Simulation summary

| compound | space group | case | functional | remark | result |
|---|---|---|---|---|---|
| Ga<sub>4</sub>AlP<sub>3</sub>Sb<sub>2</sub> | Cm | - | PET-OMat-S (machine-learned potential) | - | shear modulus (VRH average) 38.98 GPa; Young's modulus (Voigt–Reuss–Hill average) 96.14 GPa; Poisson's ratio from the Hill-averaged bulk and shear moduli 0.233; empirical Vickers hardness estimate 5.885 GPa; polycrystalline longitudinal elastic wave velocity v<sub>l</sub> 5.034 km/s; polycrystalline shear wave velocity 2.969 km/s |
| CoPt<sub>2</sub>Ni | R-3m | (11-20)-oriented surface, d<sub>slab</sub> = 12.0 Å | HSE06 hybrid DFT | - | calculated band gap 0.0 eV |
| TiV<sub>3</sub>N<sub>2</sub> | Imma | - | r2SCAN meta-GGA | - | heat of formation -1.1 eV/atom |
| LaRh2CoGa4 | R-3m | (11-20) surface, 10.4 Å film | HISS | doubtful: it includes the strain energy of another functional's geometry | surface energy per unit area 1.5 J/m^2 |
| Pd5Au4Ag2 | P-1 | (100) surface, 9.5 Å film | DFT-LDA | - | work function φ 5.2 eV |
| delafossite CuGaO2 | R-3m | (10-10) surface, 6.9 Å film | vdW-DF2 | - | work function φ 6.1 eV |
| CaCdPH | P6<sub>3</sub>mc | (11-20)-oriented surface, d<sub>slab</sub> = 10.5 Å | HSE06 hybrid DFT | - | IP 4.7 eV |
| Cu<sub>3</sub>TaS<sub>3</sub>Te | R3m | - | r2SCAN meta-GGA | - | unit cell dimension a 8.072 Å; lattice constant c 9.370 Å |
| Cr2Ag2SbS6 | C2/m | - | HSE06 hybrid DFT | - | largest single-site spin moment (m<sub>max</sub>) 2.884 μ_B |
| In<sub>4</sub>Se<sub>3</sub>S | Pmm2 | neutral Li interstitial (Li<sub>i</sub>), 32-site supercell, all Δμ = 0 relative to the elemental phases | PET-OMAD-S+D3(BJ) (machine-learned potential) | - | energy of formation -1.2 eV |
| HfNb<sub>3</sub>V<sub>2</sub>N<sub>6</sub> | P3m1 | neutral vanadium vacancy (Vac<sub>V</sub>) (site 1 of 2), 48-site supercell, all Δμ = 0 relative to the elemental phases | HSE06 hybrid DFT | doubtful: it includes the strain energy of another functional's geometry | energy of formation 3.7 eV |
| Hf<sub>4</sub>SSe<sub>6</sub>Te | Cm | isolated sheet, 2-layer stack | rVV10 | - | conduction band minimum below the vacuum level 5.1 eV |